Simulation summary

vdW-DF3-opt2 gives Mg<sub>2</sub>STe (space group P3m1) (uniaxial strain ∥ [0001]: -1%) a ΔE vs. the undeformed cell of 0.442 meV atom⁻¹ and an axial stress under uniaxial loading (tensile positive) of -0.501 GPa.
GGA-PBEsol gives Al<sub>2</sub>GaP<sub>3</sub> (space group I-4m2) (uniaxial strain ∥ [001]: -1.2%) a ΔE vs. the undeformed cell of 0.818 meV atom⁻¹ and an axial stress under uniaxial loading (tensile positive) of -1.018 GPa.
PET-MAD-S 1.6 (machine-learned potential) gives c-BN (uniaxial strain ∥ [001]: -1%) a ΔE vs. the undeformed cell of 1.170 meV atom⁻¹ and an axial stress under uniaxial loading (tensile positive) of -6.439 GPa.
PET-MAD-S 1.6 (machine-learned potential) gives Si<sub>7</sub>Sn (space group P-4m2) (+1% biaxial (001) strain at constant perpendicular cell length) a ΔE vs. the undeformed cell of 2.420 meV atom⁻¹ and a mean in-plane normal stress in the tension-positive convention of 1.744 GPa.